{"compound": "4H-SiC", "system": "lead at the carbon position (PbC), 4H phase, 1×10^20 cm^-3 neutral defects on hexagonal C sites, average over crystal directions", "method": "HSE06 (partly with r²SCAN force constants) + T-matrix and Boltzmann transport", "remark": "the same calculation in r2SCAN missed its lab check; from a small supercell, whose images affect the defect strongly", "lattice contribution to the thermal conductivity at 200 K [W/(m K)]": 160, "lattice contribution to the thermal conductivity at 400 K [W/(m K)]": 105, "lattice contribution to the thermal conductivity at 600 K [W/(m K)]": 80.3}
{"compound": "alpha-Al2O3", "space_group": "R-3c", "system": "Se on O's site, neutral, 1e20 defects/cm³, averaged over directions", "method": "r²SCAN + T-matrix and Boltzmann transport", "remark": "this method missed its lab check", "lattice contribution to the thermal conductivity at 200 K [W/(m K)]": 45.1, "lattice contribution to the thermal conductivity at 400 K [W/(m K)]": 21.0, "lattice contribution to the thermal conductivity at 600 K [W/(m K)]": 14.5}
{"compound": "diamond (C)", "system": "substitutional potassium dopant (KC), defect density 1e20 cm-3, +1 charge state, 2 unpaired spins, electron-phonon scattering not included", "method": "HSE06 (partly with r²SCAN force constants) + T-matrix and Boltzmann transport", "remark": "the same calculation in r2SCAN missed its lab check on dopants that give free carriers; leaves out scattering by the defect's spin or reorientation; from a small supercell, whose images affect the defect strongly; rough, as it relaxed to another structure than r2SCAN's; that move may be an artifact of one k-point", "lattice contribution to the thermal conductivity at 200 K [W/(m K)]": 950, "lattice contribution to the thermal conductivity at 400 K [W/(m K)]": 507, "lattice contribution to the thermal conductivity at 600 K [W/(m K)]": 435}
{"compound": "zinc-blende GeSi", "system": "chromium at the germanium position (CrGe), chemically ordered model, uncharged defects at 1E20/cm³, 2 unpaired e⁻ per defect", "method": "r²SCAN + T-matrix and Boltzmann transport", "remark": "this method missed its lab check; leaves out scattering by the defect's spin or reorientation; the real, disordered material conducts heat much less well", "lattice contribution to the thermal conductivity at 200 K [W/(m K)]": 76.5, "lattice contribution to the thermal conductivity at 400 K [W/(m K)]": 45.5, "lattice contribution to the thermal conductivity at 600 K [W/(m K)]": 34.1}
{"compound": "GaN", "system": "indium at the gallium position (InGa), neutral defects, 1 × 10²⁰ cm⁻³, directionally averaged", "method": "PBEsol (partly with r²SCAN force constants) + T-matrix and Boltzmann transport", "remark": "the same calculation in r2SCAN missed its lab check", "lattice contribution to the thermal conductivity at 200 K [W/(m K)]": 212, "lattice contribution to the thermal conductivity at 400 K [W/(m K)]": 109, "lattice contribution to the thermal conductivity at 600 K [W/(m K)]": 74.2}
{"compound": "InP", "system": "bismuth at the phosphorus position (BiP), charge q = 0, n_def = 1×10²⁰ cm⁻³", "method": "HSE06 (partly with r²SCAN force constants) + T-matrix and Boltzmann transport", "remark": "the same calculation in r2SCAN missed its lab check", "lattice contribution to the thermal conductivity at 200 K [W/(m K)]": 32.6, "lattice contribution to the thermal conductivity at 400 K [W/(m K)]": 19.2, "lattice contribution to the thermal conductivity at 600 K [W/(m K)]": 13.4}
{"compound": "Si", "system": "substitutional chlorine dopant (ClSi), q = +1, n_def = 1 × 10²⁰ cm⁻³, no scattering by free carriers", "method": "r²SCAN + T-matrix and Boltzmann transport", "remark": "this method missed its lab check on dopants that give free carriers; rough, as its electronic state depends on the k-points; rough, as an atom is too loosely held to be harmonic; its structure depends on the supercell's size", "lattice contribution to the thermal conductivity at 200 K [W/(m K)]": 79.4, "lattice contribution to the thermal conductivity at 400 K [W/(m K)]": 47.6, "lattice contribution to the thermal conductivity at 600 K [W/(m K)]": 35.0}
{"compound": "AlN", "system": "interstitial tungsten (W_i), neutral defects, 1 × 10²⁰ cm⁻³, directionally averaged", "method": "r²SCAN + T-matrix and Boltzmann transport", "remark": "this method missed its lab check", "lattice contribution to the thermal conductivity at 200 K [W/(m K)]": 103, "lattice contribution to the thermal conductivity at 400 K [W/(m K)]": 69.0, "lattice contribution to the thermal conductivity at 600 K [W/(m K)]": 54.4}